CuZnBi (space group F-43m, no. 216)
functional: r2SCAN+SOC
density of states within about 0.4 eV of the Fermi energy: 0.282 states/eV per atom

IrNiSi (space group F-43m), Sb substituting for Si, 1 in 8
functional: PBEsol
energy of substitution: 2.4 eV